Gd2NCl3 [Pbcn], neutral Cl vacancy (4-fold site), 24-atom cell, from the pure elements; r²SCAN (remark: doubtful: it includes the strain energy of another functional's geometry); energy of formation: 4.65 eV
Au₃Hf₂Rh [No. 99], neutral missing Rh atom, 24-atom cell, from the pure elements; r²SCAN; energy of formation: 1.79 eV
CaCu₂O₄Sb₂Se₂ [No. 139], neutral Cu antisite on the Sb site, 44-atom cell, from the pure elements; rVV10 (remark: doubtful: it relaxed to a cell whose proportions differ from the given one's by over 8%); energy of formation: 2.87 eV
Ge₇V₁₀ [No. 162], neutral vanadium antisite on the Ge site (6-fold site), 34-atom cell, V-rich; r²SCAN; energy of formation: 0.58 eV
CuO (cupric oxide) [No. 87], neutral missing Cu atom, 32-atom cell, O-rich; r²SCAN; energy of formation: -0.16 eV
V2MoCo [Fm-3m], neutral Mo vacancy, 32-atom cell, from the pure elements; MACE-MPA-0 (machine-learned potential); energy of formation: 2.02 eV
Hf₃S₃Se₂Te [No. 156], neutral S antisite on the Te site, 36-atom cell, from the pure elements; rVV10; energy of formation: -1.45 eV
AlAs₃Ga₂ [No. 4], neutral Ga antisite on the Al site, 72-atom cell, from the pure elements; r²SCAN; energy of formation: 0.34 eV
BiIn₂LaSe₄ [No. 10], neutral missing Se atom (next to 2 Bi, 3 In and 1 La), 32-atom cell, from the pure elements; PET-OMat-S (machine-learned potential); energy of formation: 2.09 eV
NSi₃Ta₅ [No. 193], neutral missing Ta atom (17-fold site), 36-atom cell, from the pure elements; r2SCAN+SOC (remark: doubtful: it includes the strain energy of another functional's geometry); energy of formation: 2.22 eV
H₄PtSr [No. 71], neutral Cu interstitial defect, 36-atom cell, from the pure elements; PBEsol; energy of formation: 1.18 eV
AgRb₅Sb₂ [No. 166], neutral missing Ag atom, 32-atom cell, from the pure elements; LDA (remark: doubtful: it includes the strain energy of another functional's geometry); energy of formation: 1.19 eV